Computed values

Crystal & System & Method & Remark & Result \\
\hline
gaseous TeCl3 & name: tellurium trichloride & ωB97M-V//ωB97X-D3(BJ) & not checked against measurements & vertical ionization potential 9.36 eV; adiabatic ionisation potential (AIP) 7.78 eV; EA (vertical) 3.04 eV; vertical detachment energy of the anion 4.01 eV \\
gaseous CClBr2I & name: dibromochloroiodomethane & r²SCAN-D4//ωB97X-D3(BJ) & this method's mean absolute error is over its lab check's limit & vertical ionization potential 9.25 eV \\
gaseous ZnH(NH2) & name: amidohydridozinc & CCSD(T)//ωB97X-D3(BJ) & not checked against measurements & vertical ionization potential 9.26 eV; adiabatic ionisation potential (AIP) 8.98 eV \\
gaseous Nb(NtBu)F2 & name: (tert-butylimido)difluoroniobium & B2GP-PLYP-D3(BJ)//ωB97X-D3(BJ) & not checked against measurements & vertical ionization potential 7.94 eV; adiabatic ionisation potential (AIP) 7.51 eV; EA (vertical) 1.11 eV; adiabatic electron affinity EA_ad 1.21 eV; vertical detachment energy of the anion 1.25 eV \\
gaseous RhF2(NH2) & name: amidodifluororhodium & ωB97M-V//ωB97X-D3(BJ) & not checked against measurements; a ground state's spin is unsure & vertical ionization potential 10.13 eV; adiabatic ionisation potential (AIP) 9.81 eV; EA (vertical) 2.26 eV; adiabatic electron affinity EA_ad 2.71 eV \\
gaseous SiH3(OPh) & name: (phenoxy)silane & PBE0-D3(BJ)//ωB97X-D3(BJ) & not checked against measurements & vertical ionization potential 8.50 eV; adiabatic ionisation potential (AIP) 8.15 eV \\
gaseous ZrH2 & name: zirconium dihydride & ωB97M-V//ωB97X-D3(BJ) & not checked against measurements & vertical ionization potential 6.93 eV; adiabatic ionisation potential (AIP) 6.87 eV; EA (vertical) 0.60 eV; adiabatic electron affinity EA_ad 0.70 eV; vertical detachment energy of the anion 0.74 eV \\
gaseous InMe(dmae) & name: (2-dimethylaminoethoxo)(methyl)indium & r²SCAN-D4//ωB97X-D3(BJ) & not checked against measurements & vertical ionization potential 6.50 eV; adiabatic ionisation potential (AIP) 5.55 eV; EA (vertical) 0.65 eV; adiabatic electron affinity EA_ad 1.24 eV; vertical detachment energy of the anion 1.61 eV \\